Calculated properties

Task: estimate the r2SCAN+rVV10 result for a surface Ga atom (bonded to H and 3 O; 0.1 Å above the adsorbate-free surface's top heavy atom) beside reacted Si2H6 (split into H5Si2 (on O) and H (on Ga)) on pristine (010) facet of β-phase Ga2O3 (adsorption density 0.73 nm⁻²) (remark: the surface is metastable, as it has a lower form; other products may be lower).
Answer: Ga–H bond length 1.53 angstrom, d_min(Ga–O) 1.84 angstrom and largest bond length d(Ga–O) 1.96 angstrom